Calculated properties

Compound, Space group, Theory, Volume per atom [Å^3/atom]
Ca₂AuMg, P4/mmm, r²SCAN+SOC, 26.0
Ta7NbMo4, I4/mmm, SevenNet-l3i5 (machine-learned potential), 17.4